First-principles data

| crystal | space group | case | theory | result |
|---|---|---|---|---|
| YNiBC(0 0 1) | P4/nmm, tetragonal | no spin | DFT-r2SCAN | work function 2.91 eV |
| NaBaAl4O6N | F-43m | - | DFT-r2SCAN | volume 12.3 Å³ per atom |
| potassium tetrasilicate | P-3, trigonal | - | DFT-r2SCAN | computed least direct gap 5.27 eV |
| InP: InP with 2 C and 2 O added, and 1 In and 1 P removed, in charge state −2, structure be8150 | - | - | Our DFT code (PBEsol) | energy from the start 1.09 eV |
| Cs3AlTe3 | P21/c | - | DFT-HSE06 | computed least direct gap 3.15 eV |
| RhTeI | P-3m1, trigonal | - | vdW-DF-cx | volume 26.1 Å³ per atom |
| PbBiF<sub>5</sub> | Pm, monoclinic | element: F, temperature: 800, vacancies: 0 | PET-MAD corrected by r²SCAN, by classical dynamics | log10 of F's tracer diffusion coefficient (or its upper limit) at 800 K in the perfect crystal, in dynamics under a potential corrected by DFT -5.13 cm²/s; log ionic conductivity of F (or its upper limit) at 800 K in the perfect crystal 0.27 log₁₀ of S/cm; activation energy of F's diffusion in the perfect crystal, in dynamics under a potential corrected by DFT 0.34 eV |
| cubic antiperovskite lithium oxychloride | - | - | optB86b-vdW | magnetic moment 0.00 μB per atom |
| NaLuSe<sub>2</sub> | R-3m, rhombohedral | - | r²SCAN+rVV10 | density 6.12 g/cm³; energy above competing phases -156 meV/atom; cohesive energy 4.71 eV/atom |
| HfO<sub>2</sub>:Nb (5 nm, uncomplexed Nb) on SiO<sub>2</sub> (2.6 nm) | - | - | Our DFT code (r²SCAN, Freysoldt) | binding energy 0.000 eV; memory window 3.41 V; log10 of the retention time in s 2.38; log10 of the erase time in s -3.35 |
| P point defect in the Al<sub>6</sub>Ga<sub>30</sub>N<sub>36</sub> host | - | - | HSE06 multiphonon capture (equal parabolas, linear coupling) plus radiative capture | log10 of the hole capture coefficient -5.77 cm³/s |
| 2H-AlGa<sub>3</sub>N<sub>4</sub> (thickness 25 µm, doping 2e15 cm⁻³) | - | - | VASP (PBE) | breakdown voltage 4510 V; peak field at breakdown 2.31 MV/cm; log10 of the tunnelling current at breakdown -4.61 A/cm²; field at which electrons ionise 10⁴ times per cm 3.73 MV/cm |